According to PET-MAD-S 1.6 (machine-learned potential), antiperovskite Sr3SnO (Pm-3m) (-3% uniaxial strain along [110]) has an energy relative to the unstrained cell of 7.273 meV/atom and a uniaxial stress, positive in tension of -2.889 GPa.
At the DFT-PBEsol level, GaAlNP (P3m1) (uniaxial strain ε = +2% along [0001]) shows an energy relative to the unstrained cell of 4.197 meV/atom and a uniaxial stress, positive in tension of 4.523 GPa.
At the PET-MAD-S 1.6 (machine-learned potential) level, KAu3S2 (C2/m) (+2.25% [001] uniaxial strain, lateral dimensions fixed) shows an energy relative to the unstrained cell of 1.280 meV/atom and a uniaxial stress, positive in tension of 0.648 GPa.
According to DFT-PBEsol, ordered Ga0.6Al0.4As0.2Sb0.8 (Cm) (-3% biaxial strain in (001), no Poisson relaxation) has an energy relative to the unstrained cell of 22.17 meV/atom and a mean in-plane stress, positive in tension of -4.487 GPa.
At the DFT-PBEsol level, a two-dimensional structure of WTeSe (biaxially strained in plane by +1.5%) shows an energy relative to the unstrained cell of 5.507 meV/atom and a mean in-plane stress, positive in tension of 1.856 N/m.
At the PET-OMat-S (machine-learned potential) level, Fe2PtNi9 (P4/mmm) (+2% [100] uniaxial strain, lateral dimensions fixed) shows an energy relative to the unstrained cell of 3.642 meV/atom and a uniaxial stress, positive in tension of 5.074 GPa.
At the MACE-MPA-0 (machine-learned potential) level, ordered Sn0.5Ge0.5Te (R-3m) (+2% biaxial strain in (11-20), no Poisson relaxation) shows an energy relative to the unstrained cell of 7.248 meV/atom and a mean in-plane stress, positive in tension of 1.876 GPa.
According to DFT-PBE, SiCO4 (P21) (+2.4% biaxial strain in (010), no Poisson relaxation) has an energy relative to the unstrained cell of 6.089 meV/atom and a mean in-plane stress, positive in tension of 3.810 GPa.
According to DFT (LDA), ordered Sn0.5Ge0.5O2 (Cmmm) (uniaxial strain ε = +4.5% along [100]) has an energy relative to the unstrained cell of 22.48 meV/atom and a uniaxial stress, positive in tension of 14.77 GPa.
According to SevenNet-0 (machine-learned potential), BaZrO3 (I4/mcm) (uniaxial strain ε = -1.5% along [001]) (remark: doubtful) has an energy relative to the unstrained cell of 2.763 meV/atom and a uniaxial stress, positive in tension of -3.953 GPa.
At the PET-MAD-S 1.6+D3(BJ) (machine-learned potential) level, Cd7S5Se2 (R3m) (+1% uniaxial strain along [1-100]) shows an energy relative to the unstrained cell of 0.314 meV/atom and a uniaxial stress, positive in tension of 0.410 GPa.
According to rev-vdW-DF2, 2H-WTe2 (P63/mmc) (+2.4% biaxial strain in the (0001) plane) (remark: doubtful) has an energy relative to the unstrained cell of 13.28 meV/atom.
At the DFT-PBE level, wurtzite AlSb (+4.5% [11-20]/[0001] shear strain) shows an energy relative to the unstrained cell of 4.363 meV/atom and a shear stress of 1.025 GPa.
At the GFN1-xTB (tight binding) level, TaW7 (P2/m) (uniaxial strain ε = -2.25% along [001]) shows an energy relative to the unstrained cell of 9.896 meV/atom and a uniaxial stress, positive in tension of -8.701 GPa.
According to PET-OMAD-S+D3(BJ) (machine-learned potential), ordered CuGa0.5Al0.5S2 (I-4) (+2.25% (001) biaxial strain) has an energy relative to the unstrained cell of 4.863 meV/atom and a mean in-plane stress, positive in tension of 1.939 GPa.
At the MACE-MPA-0 (machine-learned potential) level, In2GaP3 (Imm2) (+1.5% [100] uniaxial strain, lateral dimensions fixed) shows an energy relative to the unstrained cell of 1.985 meV/atom and a uniaxial stress, positive in tension of 1.691 GPa.
According to MACE-MPA-0 (machine-learned potential), Y3LuO6 (R3) (+1.2% (0001) biaxial strain) has an energy relative to the unstrained cell of 3.832 meV/atom and a mean in-plane stress, positive in tension of 3.482 GPa.
At the PET-MAD-S 1.6 (machine-learned potential) level, Pb3Sn2Se2Te3 (I4mm) (uniaxial strain ε = -3% along [110]) shows an energy relative to the unstrained cell of 10.50 meV/atom and a uniaxial stress, positive in tension of -3.630 GPa.
At the rigid-ion Morse (force field) level, Zr3TiO8 (I-42m) (+1.5% biaxial strain in the (001) plane, other dimensions held) shows an energy relative to the unstrained cell of 9.856 meV/atom and a mean in-plane stress, positive in tension of 9.065 GPa.
According to EAM (force field), TiW (Cmmm) (+2% biaxial strain in the (001) plane, other dimensions held) has an energy relative to the unstrained cell of 18.39 meV/atom and a mean in-plane stress, positive in tension of 8.514 GPa.
According to DFT-PBEsol, ordered Ge0.375Si0.625 (Cm) (+1.5% (100) biaxial strain) has an energy relative to the unstrained cell of 5.287 meV/atom and a mean in-plane stress, positive in tension of 2.490 GPa.
At the DFT-PBEsol level, ordered Sr0.25Ca0.75Si2 (C222) (uniaxial strain ε = -3.6% along [010]) (remark: doubtful) shows an energy relative to the unstrained cell of 12.33 meV/atom.
According to Stillinger-Weber (force field), zinc-blende ZnS (-2% (111) biaxial strain) has an energy relative to the unstrained cell of 6.522 meV/atom and a mean in-plane stress, positive in tension of -3.068 GPa.
According to MACE-MPA-0 (machine-learned potential), Pb2CdSn3Te6 (P4/mmm) (uniaxial strain ε = -0.5% along [110]) has an energy relative to the unstrained cell of 0.218 meV/atom and a uniaxial stress, positive in tension of -0.429 GPa.
At the PET-MAD-S 1.6 (machine-learned potential) level, nitratine (NaNO3) (R-3c) (-3% biaxial strain in (0001), no Poisson relaxation) shows an energy relative to the unstrained cell of 7.354 meV/atom and a mean in-plane stress, positive in tension of -3.447 GPa.
According to PET-OMAD-S (machine-learned potential), ordered Zr0.5Ti0.5N (R-3m) (uniaxial strain ε = -3.6% along [11-20]) has an energy relative to the unstrained cell of 13.39 meV/atom and a uniaxial stress, positive in tension of -11.59 GPa.
At the SevenNet-l3i5 (machine-learned potential) level, Ga3PAs2 (Cm) (uniaxial strain ε = -1.2% along [001]) shows an energy relative to the unstrained cell of 0.773 meV/atom and a uniaxial stress, positive in tension of -0.899 GPa.
According to DFT-PBEsol, Cs2Ni3P2I2 (Fmm2) (+1% (100) biaxial strain) has an energy relative to the unstrained cell of 0.370 meV/atom and a mean in-plane stress, positive in tension of 0.250 GPa.
According to DFT-PBEsol, ScInYGaN4 (P2/m) (uniaxial strain ε = +0.8% along [100]) has an energy relative to the unstrained cell of 0.563 meV/atom and a uniaxial stress, positive in tension of 2.093 GPa.
According to DFT-PBEsol, MgTaNbO6 (P-421m) (-2.4% biaxial strain in the (001) plane) has an energy relative to the unstrained cell of 14.30 meV/atom and a mean in-plane stress, positive in tension of -8.248 GPa.
According to GFN1-xTB (tight binding), VTiCN (P4/mmm) (-2% uniaxial strain along [001]) has an energy relative to the unstrained cell of 4.198 meV/atom and a uniaxial stress, positive in tension of -8.372 GPa.
At the DFT-r2SCAN level, GeSiO4 (P2) (-0.5% uniaxial strain along [001]) shows an energy relative to the unstrained cell of 0.066 meV/atom and a uniaxial stress, positive in tension of -0.311 GPa.